LaNiO2 (P4/mmm)
functional: B3LYP
remark: in its own antiferromagnetic order
magnetic moment: 0.00 μB/atom

ScOs$_{2}$ (P6$_{3}$/mmc)
functional: revTPSS
magnetic moment: 0.00 μB/atom